Within transition-state theory on rev-vdW-DF2//r²SCAN+rVV10 (no better than guessing on published processes), the initial uptake of tetrakis(dimethylamido)hafnium after the inhibitor benzaldehyde (100 Pa; a layer with a one-molecule gap in each cell wherever it stays) on uncovered W(110) vs. NH₂/NH-terminated amorphous Si₃N₄ (4.3 and 4.3 per nm² respectively) (at 10 Pa precursor) (remark: this method missed its lab check on sticking probabilities; first steps on ideal surfaces, not a film's selectivity; one patch of a glass that a learned potential made; the slab has a lower form; this approach missed its lab check on selectivity; uptake on W(110) may be too high) is found to have a log10 of the uptake rate on W(110) over that on Si3N4 (150 °C) of 3.5, a log10 of the uptake rate on W(110) over that on Si3N4 (250 °C) of 4.9 and a log10 of the uptake rate on W(110) over that on Si3N4 (350 °C) of 5.5.